Task: estimate the DFT-HSE06 result for a lithium-on-gallium substitution complexed with a sulfur-on-oxygen substitution in β-Ga₂O₃ in No. 12 (minimum-energy configuration at every charge state) (remark: not checked against measurements).
Answer: lowest principal value of the force dipole tensor at defect charge q = -2, Fermi level at the top of the valence band (positive when it dilates the crystal) 9.1 eV, middle eigenvalue of the elastic dipole tensor, charge state -2, EF at the valence band maximum (positive for lattice expansion) 12.3 eV and maximum eigenvalue of the elastic dipole tensor Pij for q = -2 and EF = E_VBM (positive = expansive) 16.7 eV